crystal	space group	case	theory	remark	result
InMe3 adsorbed on fluorinated wurtzite ZnO(10-10), with 11.9 F per nm²	-	coverage 0.75 per nm², intact	RPBE-D3//r²SCAN+rVV10	not checked against measurements; partly dissociated, with a bond stretched by over 18%; the surface is metastable, as it has a lower form; at best metastable, as a reacted form is lower in r2SCAN+rVV10; a bond of the surface opens	adsorption energy (negative if bound) -1.19 eV
pristine Pt(111)	-	one impact of a neutral 6.8 eV Xe atom, incident at 30° from the normal, on a line that passes 1.91 Å from Pt at the top and 0.58 Å from Pt at the top, slab at 0 K, at the moment of the greatest force on the projectile	RPBE on r²SCAN geometries	not checked against measurements; one trajectory, not a mean	potential energy (relative to the slab at rest and the projectile far away) 4.61 eV
Nb3B4	Immm	r2SCAN structure, axes a < b < c	LAK + Boltzmann transport with a constant mean free path	the same calculation in r2SCAN missed its lab check	apparent carrier density from the size of the mean Hall coefficient at 295 K 4.45 ×10²² cm⁻³; Hall mobility at 295 K per nm of mean free path 1.32 cm²/(V s)
a-InGaZnO (In:Ga:Zn = 10:1:1)	-	Ga atom (neighbours O at 1.81, 1.85 and 1.91 Å; nearest metal In at 3.09 Å; 2.0 Å from the defect) with the most spin in its sphere at an O vacancy (charge +1; the missing O was bonded to 2 In and 1 Ga; nearest metals Ga at 2.0 Å, In at 2.3 Å, In at 2.7 Å, Zn at 3.6 Å and Ga at 3.8 Å)	DFT (r2SCAN)	a learned potential made the glass; this form is never the stable one in HSE06	net s spin on the atom (in its PAW sphere) 0.091 electrons; net p spin on the atom (in its PAW sphere) 0.097 electrons; net d spin on the atom (in its PAW sphere) 0.007 electrons